[HSE06-D3(BJ)//r2SCAN+rVV10] β-Si3N4(0001) surface with 6.0 NH2 groups and 6.0 NH groups per nm², etch step (*N)2(*NH)ZrF + HF(g) → (*N)2ZrF2···*NH2 (HF adding across the Zr-N back bond (to *NH); Zr in place of the reacting Si atom; the site also has a dative bond to *NH), 1.50 nm² cell (remark: r2SCAN+rVV10 missed its lab check on barriers): activation barrier (from the adsorbed state) = 0.65 eV, transition-state energy (relative to the separated reactants) = -0.05 eV, reverse barrier = 1.53 eV, overall barrier (largest rise from any state to a later one) = 0.65 eV
[r2SCAN+rVV10] bare GaP(110), etch step CH2F2(g) → CH2F (on 1 P) + F (on 1 Ga) (CH2F2 breaking its C-F bond), 1.25 nm² cell (remark: not checked against measurements): activation barrier (from the adsorbed state) = 0.83 eV, transition-state energy (relative to the separated reactants) = 0.42 eV, reverse barrier = 1.75 eV, overall barrier (largest rise from any state to a later one) = 0.83 eV
[RPBE//r2SCAN+rVV10] hydroxylated α-cristobalite SiO2(101) (single silanols, 4.9 OH/nm²), reaction O-Y(MeCp)2* + H2O → O-Y(MeCp)(OH)* + MeCpH (co-reactant's ligand exchange; following O-H* + Y(MeCp)3 → O-Y(MeCp)2* + MeCpH; the grafted Y is bonded to one O and one OH of the surface), 1.63 nm² cell (remark: r2SCAN+rVV10 missed its lab check on barriers): activation barrier (from the adsorbed state) = 0.87 eV, transition-state energy (relative to the separated reactants) = 0.10 eV, reverse barrier (from the adsorbed products) = 0.36 eV
[r2SCAN+rVV10] amorphous InGaZnO4 with a surface OH concentration of 6.9 per nm², reaction O-SiH2Cl* + H2O → O-SiH2(OH)* + HCl (co-reactant's ligand exchange; following O-H* + SiH2Cl2 → O-SiH2Cl* + HCl; the grafted Si is bonded to one O of the surface), 1.16 nm² cell (remark: this method missed its lab check on barriers; one patch of a glass that a learned potential made; other bonds change too; the saddle covers only part of the step): activation barrier (from the adsorbed state) = 1.12 eV, transition-state energy (relative to the separated reactants) = 0.35 eV, reverse barrier (from an intermediate) = 1.13 eV
[r2SCAN+rVV10] bare m-ZrO2(-111), reaction Sn(NMe2)4 → Sn(NMe2)3* + NMe2* (dissociative adsorption), 1.33 nm² cell (remark: this method missed its lab check on barriers): activation barrier (from the adsorbed state) = 0.37 eV, transition-state energy (relative to the separated reactants) = -2.93 eV, reverse barrier = 0.01 eV, overall barrier (largest rise from any state to a later one) = 0.37 eV
[rev-vdW-DF2 on r2SCAN+rVV10 geometries] amorphous Ta3N5, reaction Ta-N + NH3 → Ta-NH2 + H-N of one molecule with one Ta-N bond, at one 2.06 Å bond picked as typical, with the attacked Ta bonded to 5 N, and the leaving N to 4 Ta at angles of 100°, 112° and 134° to the bond (remark: barely checked against measurements; a learned potential made the glass; other bonds change too; probably about 0.2 eV too low, to judge by coupled cluster on molecules; the search is unsure in glasses with a metal; includes the molecule's move from another atom, where it may react more easily; the attacked bond doesn't fully break): activation barrier (from the molecule's lowest state beside the bond) = 1.52 eV
[HSE06-D3(BJ)//r2SCAN+rVV10] chlorinated rutile TiO2(110), with 2.6 terminal Cl and 2.6 bridging Cl per nm², etch step *TiCl2 + *O + HF(g) + HF(g) → *TiCl2-F + *O-H + HF(g), where F is shared with Ti (HF splitting its H-F bond over TiCl2 and O, with a second HF as the proton's relay), at a site where one Ti atom starts bonded to O at 1.83, O at 1.84, O at 1.96, O at 2.01, Cl at 2.47, Cl at 2.50 Å, 1.15 nm² cell (remark: not checked against measurements; a barrierless path may exist; a higher saddle may lie on the way; includes the strain of a crowded layer; sensitive to the slab's thickness; the barrier may be largely the molecule's release from another site; the saddle covers only a later part of the step): activation barrier (from the adsorbed state) = 1.75 eV, transition-state energy (relative to the separated reactants) = 0.05 eV
[HSE06-D3(BJ)//r2SCAN+rVV10] Ge(111), with one H on each top Ge atom, etch step (*Ge)2Ge(OH)2 + H2O(g) → (*Ge)Ge(OH)3 + *GeH (H2O breaking the Ge-Ge back bond; once the site has reacted with 1 H2O), 1.25 nm² cell (remark: r2SCAN+rVV10 missed its lab check on barriers): activation barrier (from the adsorbed state) = 1.71 eV, transition-state energy (relative to the separated reactants) = 1.24 eV, reverse barrier = 0.93 eV